First-principles data

At the r²SCAN+rVV10 level, a (1 0 0)-oriented V2Te3 surface (C2/m, #12) shows a workfunction of 5.05 eV. At the r²SCAN (on a learned potential's structures, which DFT didn't relax again where its forces were small, with any size correction from that potential's own relaxations) level, Bi2O3 (P-1, #2) (ion: O, by: vacancy, directions: 1) shows an O vacancy migration barrier along the lowest-energy path of 0.74 eV.